[PBEsol] GaAl₂P₂Sb in I4̄m2 (remark: without LO-TO splitting): maximum zone-center phonon frequency (no LO-TO splitting) = 413 cm⁻¹
[SevenNet-l3i5 (machine-learned potential)] LuBiO₄ in P2/c (remark: doubtful; without LO-TO splitting): maximum zone-center phonon frequency (no LO-TO splitting) = 607 cm⁻¹
[PET-OMat-S (machine-learned potential)] RhCo₄Ga₅ in P4/mmm (remark: without LO-TO splitting): maximum zone-center phonon frequency (no LO-TO splitting) = 247 cm⁻¹
[rigid-ion Morse (force field)] Ca₂Ge₃O₈ in C2/m (remark: without LO-TO splitting): maximum zone-center phonon frequency (no LO-TO splitting) = 877 cm⁻¹
[PET-OMat-S (machine-learned potential)] BaMg₂Ga₆ in Immm (remark: without LO-TO splitting): maximum zone-center phonon frequency (no LO-TO splitting) = 288 cm⁻¹
[rVV10] Pd₃V₂S₈ in P3̄m1 (remark: without LO-TO splitting): maximum zone-center phonon frequency (no LO-TO splitting) = 550 cm⁻¹
[PBEsol] Y3IrPd2Al3 in P-62m (remark: without LO-TO splitting): maximum zone-center phonon frequency (no LO-TO splitting) = 324 cm⁻¹
[PET-OMat-S (machine-learned potential)] TiPd₃Zn₂ in P4/mmm (remark: without LO-TO splitting): maximum zone-center phonon frequency (no LO-TO splitting) = 223 cm⁻¹
[PBEsol] Mg₂LaPt₂ in I4/mmm (remark: without LO-TO splitting): maximum zone-center phonon frequency (no LO-TO splitting) = 331 cm⁻¹
[PBEsol] BaNiSi in P4/nmm (remark: without LO-TO splitting): maximum zone-center phonon frequency (no LO-TO splitting) = 358 cm⁻¹
[PBEsol] MgCd₂STe₂ in Cm (remark: without LO-TO splitting): maximum zone-center phonon frequency (no LO-TO splitting) = 334 cm⁻¹
[PET-OMat-S (machine-learned potential)] Ni₄CuAl₃ in P4/mmm (remark: without LO-TO splitting): maximum zone-center phonon frequency (no LO-TO splitting) = 357 cm⁻¹
[MACE-MPA-0 (machine-learned potential)] CaAg₂GaS₄ in I4̄2m (remark: without LO-TO splitting): maximum zone-center phonon frequency (no LO-TO splitting) = 316 cm⁻¹
[PBEsol] Ba2Mg6In in C2/m (remark: without LO-TO splitting): maximum zone-center phonon frequency (no LO-TO splitting) = 259 cm⁻¹
[PBEsol] HfTi₆Sn₄ in R3̄m (remark: without LO-TO splitting): maximum zone-center phonon frequency (no LO-TO splitting) = 272 cm⁻¹
[PET-OMAD-S (machine-learned potential)] HfPd₂Cu in Pmmn (remark: without LO-TO splitting): maximum zone-center phonon frequency (no LO-TO splitting) = 204 cm⁻¹